1. NbLi2Na2O4 [I4/mmm]: DFT-r2SCAN E_form -2.09 eV per atom
2. Zr4CN3 [I4/mmm]: DFT-PBEsol E_form -1.71 eV per atom
3. Sc3ZnMgSbS8 [R3m]: DFT-HSE06 E_form -1.54 eV per atom
4. MoNb2B6 [R-3m]: DFT-r2SCAN E_form -0.59 eV per atom